formula; symmetry; system; functional; remark; dopant acceptor ionization energy EA − EV [eV]; deepest defect transition level, from the nearer of the VBM and CBM [eV]
Zn3Ga7Ge3N13; P63; C on N's site; a hydrogen-like model (on r2SCAN's band mass); a hydrogen-like estimate; 0.13; 0.13